Computed values

Q: What does ωB97M-V//r2SCAN+rVV10 give for the reaction O-AlMe2* + H2O → O-AlMe(OH)* + CH4 (co-reactant's ligand exchange; following O-H* + AlMe3 → O-AlMe2* + CH4; the grafted Al is bonded to one O and one OH of the surface) on amorphous HfO₂ with a surface OH concentration of 6.7 per nm² (1.19 nm² cell) (remark: r2SCAN+rVV10 missed its lab check on barriers; a higher saddle may lie on the way; one patch of a glass that a learned potential made; the barrier may be largely the molecule's release from another site)?
A: The activation barrier (largest rise from a minimum to a saddle) is 1.03 eV, the transition-state energy (relative to the separated reactants) is 0.30 eV and the overall barrier (largest rise from any state to a later one, desorption included) is 1.03 eV.

Task: estimate the GGA-PBEsol result for the band of the C-C stretch of CH bonded to two C and Hf (the lower in wavenumber of 2 such; one mode per cell) at the reacting site after the step O-Hf(C5H5)(NMe2)2* → O-HfH(C5H5)(NMe2)* + MeN=CH2 (earlier: HfCp(NMe2)3 binds at O-H and loses NMe2 as HNMe2) on (101) surface of α-cristobalite SiO₂ with 4.9 Q³ silanols/nm² (1.6 nm² cell) (remark: the product may have lower forms).
Answer: mean length of the stretching bonds 1.419 Å